Calculated properties

| formula | space group | theory | remark | formation energy from the elements [eV atom⁻¹] |
|---|---|---|---|---|
| Al1 Ti2 Zr3 | #123 | PET-OMat-S (machine-learned potential) | - | -0.1 |
| Ge2 Sc2 Se5 | #160 | LDA | doubtful: it includes the strain energy of another functional's geometry | -1.0 |